Calculated properties

cyclo-CH(Si)CHCHCHCH_ads at the Ni/Si-terminated NiSi(111) surface
functional: rev-vdW-DF2
d<sub>min</sub>(Si_ads-Si_surf): 2.39 Å
minimum adsorbate–surface Si–Ni distance: 2.48 Å
minimum adsorbate–surface C–Si distance: 1.94 Å
d_Si–C of the adsorbed species: 2.01 Å
max. C-C bond length (adsorbate): 1.56 Å

SiBr<sub>3</sub>Cl surface species on tetragonal MoSi<sub>2</sub>(110) with Mo and Si in the outermost layer
functional: rev-vdW-DF2
d<sub>min</sub>(Si_ads-Si_surf): 2.52 Å
minimum adsorbate–surface Br–Mo distance: 2.67 Å
d_Cl–Si of the adsorbed species: 2.11 Å
length of the longest Si-Br bond within the adsorbed species: 2.54 Å

atomic Si adsorbed on Si-terminated C49-TiSi2(021) (axes a < c < b)
functional: rev-vdW-DF2
d<sub>min</sub>(Si_ads-Si_surf): 2.26 Å
minimum adsorbate–surface Si–Ti distance: 3.02 Å